* Ba3In5 (P63/mmc), neutral Ba vacancy (14-fold site), in the barium-rich limit, using a cell of 32 atoms: HSE (remark: doubtful: it includes the strain energy of another functional's geometry) formation energy 2.17 eV
* BaAuGa2, (001)-oriented slab, with a thickness of about 14 Å, orientation given in the ordered crystal's own axes: r²SCAN density of states within about 0.2 eV of the Fermi level 0.536 states/eV per atom
* HfW2C2 (R-3m), B substituting for C, 1/14 substitution: HSE density of states within about 0.4 eV of the Fermi level 0.345 states/eV per atom
* Sn2NiF6, sheet: r2SCAN+rVV10 largest spin moment on one atom 1.751 μB